DFT results

According to optPBE-vdW, neutral N at an interstitial site in AlCu3Ca2Ge4 [P-4m2, no. 115] (30-atom cell) has an average DOS within approximately ±0.4 eV of the Fermi level of 0.289 states/eV per atom. According to DFT-LDA, Zr3NiO [Cmcm] has an average DOS within approximately ±0.4 eV of the Fermi level of 0.714 states/eV per atom.